DFT results

When a neutral missing molybdenum atom in Al5Mo [R-3c] (48-atom cell, Al-rich growth conditions) is calculated with r2SCAN meta-GGA, the formation energy is 1.63 eV.